DFT results

ωB97X-D3(BJ) run on product-side complex on the gas-phase ligand-exchange pathway from RuOF₄ + AlH(CH₃)₂ to RuH(O)F₃ + Al(CH₃)₂F, spin multiplicity 1 finished: Al-F internuclear distance for the bond formed in going from reactants to products = 1.81 Å, Mayer bond order (MBO) of the Al–F bond created during the reaction = 0.58
ωB97X-D3(BJ) run on the product complex of the gas-phase ligand exchange Hf(CH3)2F2 + Al(CH3)3 → Hf(CH3)3F + Al(CH3)2F, singlet finished: Al-F internuclear distance for the bond formed in going from reactants to products = 1.82 Å, Mayer bond order (MBO) of the Al–F bond created during the reaction = 0.58
ωB97X-D3(BJ) run on transition state for gas-phase ligand exchange between SiHF₃ and AlH₃ to give SiH₂F₂ and AlH₂F, singlet PES finished: Al···F separation in the nascent bond = 1.84 Å, Al–F Mayer bond order (forming bond) = 0.54